Simulation summary

Calculations on the band of the rock of CH3 bonded to N (mixed with the antisymmetric N-C stretch of CH3 bonded to N; the 4th highest in wavenumber of 4 such; one mode per cell) at the reacting site after the step O-SiMe3* + SiH(NMe2)3 → O-SiH(NMe2)2* + SiMe3(NMe2) (earlier: SiMe3(NMe2) binds at O-H and loses NMe2 as HNMe2) on α-cristobalite SiO2(101) with 4.9 single silanols per nm² (1.6 nm² cell) with PBEsol (remark: not checked against measurements; the product may have lower forms; rough, from few k-points) yield an in-plane IR intensity per cell (x + y) of 2.2 km/mol.